First-principles data

DFT-PBEsol run on Mg3BiPAs2 in P-6m2 finished: lattice constant a = 4.662 Å, cell length c = 10.87 Å, ρ_calc = 3.755 g cm⁻³, nearest-neighbor distance averaged over all atoms = 2.563 Å
DFT-PBE run on ordered HgSe0.25Te0.75 in P-43m, -3.6% uniaxial strain along [111] finished: lattice constant a = 6.529 Å, ρ_calc = 7.552 g cm⁻³, nearest-neighbor distance averaged over all atoms = 2.776 Å, shortest Se–neighbor distance in the first coordination shell = 2.731 Å, mean transverse normal strain = 1.015 %